compound  space group  functional  remark  ΔH_f [eV per atom]  observed
Na2AgAsSeS3  Cm  PBEsol  -  -0.48  -
In2Al4As5Sb  P3m1  WC  doubtful: it includes the strain energy of another functional's geometry  -0.28  -
VSiP  P4/nmm  SevenNet-l3i5 (machine-learned potential)  -  -0.50  -
GeSn2Zn3O6  P4mm  r²SCAN+rVV10  -  -1.29  -
ordered Ge1.5Sn1.5C2  R3m  MS-PBEl  doubtful: it includes the strain energy of another functional's geometry  0.91  -
AsS  Cmc21  mBEEF  doubtful: it includes the strain energy of another functional's geometry  0.21  AsS (α, realgar, P21/c): formation enthalpy = -36 kJ/mol (298.15 K)
Ta4Nb5  I4/mmm  r²SCAN  -  0.00  -
ordered W0.5Mo0.5Se2  Cmm2  LDA  doubtful: it includes the strain energy of another functional's geometry  -0.65  -
WVTe4  Cm  r²SCAN-L  doubtful: it includes the strain energy of another functional's geometry  -0.21  -
Pb2BeSTe2  I4/mmm  PBEsol  -  -0.13  -
PdCuPSeS  Cmc21  BEEF-vdW  -  -0.27  -
NiSi2P3  Cc  r²SCAN  -  -0.30  -
TiCuPt3Al  Amm2  PBEsol  -  -0.71  -
MgAgAs-type ErNiSb  -  r²SCAN  -  -1.00  -
BaCaAsH  P63mc  MACE-MPA-0 (machine-learned potential)  -  -0.94  -
Fe4Co5  I4/mmm  r²SCAN  -  -0.16  -
Yb3InC  Pm-3m  SevenNet-0 (machine-learned potential)  -  -0.04  -
NdZnIn3  I4mm  PET-OMat-S (machine-learned potential)  -  -0.29  -
Fe5Cd  Cmmm  HSE06  -  0.13  -
PbGe3S2Te2  R-3m  PBEsol  -  -0.23  -
monoclinic Ba2BiSbO6  -  LDA  doubtful: it includes the strain energy of another functional's geometry  -2.37  -
UAgSn  P63/mmc  r²SCAN  -  -0.14  -
BaHgP  P63/mmc  HSE06  doubtful: it includes the strain energy of another functional's geometry  -0.57  -
WCr4  I4/m  BEEF-vdW  doubtful: it includes the strain energy of another functional's geometry  0.08  -